| Crystal | Case | Theory | Remark | Core-level shift (CLS) of O 1s from its mean binding energy inside the pristine (defect-free) amorphous Al2O3 [eV] |
|---|---|---|---|---|
| all-amorphous Al2O3-on-SiO2 stack | O atom (bonded to 1 H at 0.98 Å, 1 Si at 1.67 Å and 1 Al at 1.95 Å; bonded to the added H; 1.0 Å into the amorphous Al2O3 from the interface) at an O vacancy with added H (charge +3; 1.9 Å into the amorphous Al2O3 from the interface) in a stack | HSE06 ΔSCF | atoms' shifts narrowly missed their lab check; one small model of the interface; includes a wider rearrangement of the stack; atoms move off their sites; the passivant doesn't stay bonded at the defect | 3.51 |